First-principles data

[optB88-vdW//rev-vdW-DF2] OBO adsorbed on the Ir(111) surface (remark: the same calculation in rev-vdW-DF2 missed its lab check): formation energy relative to H2O(g), BH3(g) and H2(g) = -2.32 eV
[optB88-vdW//rev-vdW-DF2] CH3C(C)CH2 adsorbed on the (110) facet of Mo5Si3 with Si as the terminating layer (remark: the same calculation in rev-vdW-DF2 missed its lab check): formation energy w.r.t. CH4(g) + H2(g) = 3.36 eV
[optB88-vdW//rev-vdW-DF2] Co/Si-terminated CoSi(100) with adsorbed PH2 (remark: the same calculation in rev-vdW-DF2 missed its lab check): formation energy w.r.t. PH3(g) + H2(g) = -1.20 eV
[RPBE] vacancy on the bcc Mo(111) surface, bulk-truncated surface, enlarged supercell with 135 sites (remark: not checked against measurements; this ideal face wouldn't be stable in equilibrium): E^f with respect to bulk = 0.40 eV
[optB88-vdW//rev-vdW-DF2] CH3N(CH3)CH2CHN(CH3)CH3 adsorbed on the (010) surface of NiSi with mixed Ni/Si termination (lattice parameters b < a < c) (remark: the same calculation in rev-vdW-DF2 missed its lab check): formation energy relative to CH4(g), NH3(g) and H2(g) = 3.84 eV
[rev-vdW-DF2] Al/Ni-terminated NiAl(110) with adsorbed CH3N(C)CH2CH2NCH (remark: this method missed its lab check): formation energy relative to CH4(g), NH3(g) and H2(g) = 6.16 eV
[HSE06 (relaxed in HSE06)] oxygen interstitial defect in a-In-Ga-O, In/Ga = 1/2, EF = E_CBM, μ_O = ½E(O2), peroxide site, bond lengths at q = 0: O(1)–Ga 1.93 Å, O(1)–In 2.58 Å, O(2)–In 2.09 and 2.22 Å (remark: a learned potential made the glass; not checked against measurements, and a related check on crystals missed; one site in one model): E_form, charge state 0 = 0.77 eV, E_form, charge state -1 = 0.21 eV, E_form, charge state -2 = -1.32 eV
[r2SCAN+rVV10//rev-vdW-DF2] SiHI2 on the Si-terminated tetragonal MoSi2(112) surface at an initial Mo coverage of 19.4 atoms/nm², surface cell area 1.24 nm² (remark: the same calculation in rev-vdW-DF2 missed its lab check on clean surfaces; an adsorbed state may be short-lived): formation energy relative to HI(g), SiH4(g) and H2(g) = -5.05 eV